{"compound": "ordered Hf0.25Zr0.75O2", "space_group": "P-1, no. 2", "method": "r2SCAN", "hole mass (along c) [m_e]": 1.5, "hole mass (at 2° from b) [m_e]": 2.2, "hole mass (at 2° from the normal to the bc plane) [m_e]": 18}
{"compound": "ZnC6H2O4N2·2H2O", "space_group": "P-1, no. 2", "method": "r2SCAN+rVV10", "hole mass (at 3° from c) [m_e]": 0.95, "hole mass (at 13° from b) [m_e]": 5.2, "hole mass (normal to the bc plane) [m_e]": 9.5}
{"compound": "CrFe2Se4", "space_group": "Cm, no. 8", "method": "r2SCAN", "hole mass (along b) [m_e]": 0.77, "hole mass (at 8° from the normal to the bc plane) [m_e]": 1.0, "hole mass (at 8° from c) [m_e]": 2.0}
{"compound": "C9H21P", "space_group": "P-1", "method": "r2SCAN+rVV10", "hole mass (along a) [m_e]": 1.0}